Simulation summary

When a surface Ru atom (bonded to 9 Ru, and to O of the adsorbate; 0.1 Å above the adsorbate-free surface's top heavy atom; one of 2 alike) beside the adsorbed product of the step MoO2Cl2 → MoO2Cl* + Cl* on clean Ru(0001) surface (coverage 0.99 per nm²) is calculated with r2SCAN ΔSCF on r2SCAN+rVV10 geometries (remark: its lab check passed, but had no case like this; the product may have lower forms), the core-level Ru 3d5/2 binding energy (from the Fermi level, calibrated to one measured line) is 279.90 eV, the core-level Ru 3d5/2 binding-energy shift (relative to the substrate's own line) is -0.10 eV, the initial-state part of the Ru 3d5/2 shift (relative to the substrate's own line) is -0.05 eV and the final-state (screening) part of the Ru 3d5/2 shift (relative to the substrate's own line) is -0.05 eV.